Simulation summary

According to r2SCAN+rVV10, an F atom (bonded to 2 Ga of the surface) of reacted HF (split into F (on Ga) and H (on O)) on clean β-Ga2O3(010) surface (θ = 0.73 nm⁻²) (remark: the surface is metastable, as it has a lower form; other products may be lower) has a shortest bond length F-Ga (to the surface) of 1.89 Å, a longest bond length F-Ga (to the surface) of 1.97 Å and a height above the adsorbate-free surface's top heavy atom of 1.0 Å.